Simulation summary

Co4Rh in I4/m ((001) plane strained biaxially by +2%, remaining dimensions unchanged) was studied in r²SCAN, where its mean nearest-neighbour (NN) spacing equals 2.548 Å, its shortest Rh–X distance (X in the first shell) equals 2.585 Å and its longest Rh–neighbour distance in the first coordination sphere equals 2.594 Å.

MgSc2ZrO in P4/mmm was studied in HISS, where its theoretical VBM–CBM gap equals 0.00 eV.

ZrTe2 (zirconium(IV) telluride) in R-3m was studied in LDA, where its average DOS within approximately ±0.2 eV of the Fermi level equals 0.308 states/eV per atom and its Fermi-surface average of vF equals 4.567 10⁵ m/s.

Within r2SCAN+D3(BJ), BaO4 in P2/m is found to have a wavenumber of the lowest-lying optical phonon at the Brillouin zone centre (negative if imaginary) of -67.13 cm^-1.

Within PET-OMAD-S (machine-learned potential), LaTeBr in P4/nmm is found to have a wavenumber of the lowest-lying optical phonon at the Brillouin zone centre (negative if imaginary) of 40.97 cm^-1, a mean phonon thermal conductivity κph at a temperature of 300 K of 0.785 W/(m·K), a κL perpendicular to c at room temperature of 0.854 W/(m·K), a c-axis lattice thermal conductivity at room temperature of 0.648 W/(m·K) and a directionally averaged lattice thermal conductivity at room temperature without isotope scattering of 0.786 W/(m·K).

Cd2Pb2SSe3 in P3m1 was studied in HSE06, where its formation enthalpy equals -0.57 eV/atom.

Within PBEsol, Cu2ZnHfS4 in I-42m ((001) in-plane biaxial strain of +1.6%) (remark: without LO-TO splitting) is found to have a highest phonon wavenumber at q = 0 (without LO–TO splitting) of 364 cm^-1.

Within LDA, rock-salt gallium monotelluride ([111] axis strained uniaxially by -1%) is found to have a wavenumber of the lowest-lying optical phonon at the Brillouin zone centre (negative if imaginary) of 92.25 cm^-1.

Within PBEsol, Sr2PdO4 in Cmmm is found to have a wavenumber of the lowest-lying optical phonon at the Brillouin zone centre (negative if imaginary) of 93.66 cm^-1.

GeSiO4 in P2/c was studied in LDA, where its average volume per atom equals 8.3 Å³ per atom.

MoSi2-type Ti2Pd in I4/mmm was studied in r²SCAN, where its average DOS within approximately ±0.2 eV of the Fermi level equals 0.581 states/eV per atom and its Fermi-surface average of vF equals 4.446 10⁵ m/s.

Within HSE12, Ga2BP3 in I-4m2 is found to have a theoretical minimum direct energy gap of 1.728 eV.

CdBe7S5Se3 in P3m1 ((0001) in-plane biaxial strain of +1%) was studied in SevenNet-0 (machine-learned potential), where its total energy per atom referenced to zero strain equals 1.423 meV per atom and its mean in-plane stress σ∥ (positive = tensile) equals 1.335 GPa.

Within mTASK, AlBN2 in Cm (at a pressure of 3 GPa) is found to have a theoretical VBM–CBM gap of 4.68 eV.

Within PBEsol, CaCu2SiAs in I4mm is found to have an average volume per atom of 16.3 Å³ per atom.

CdHg6Te7 in R3m was studied in SG4 (remark: doubtful: it includes the strain energy of another functional's geometry), where its formation enthalpy equals -0.15 eV/atom.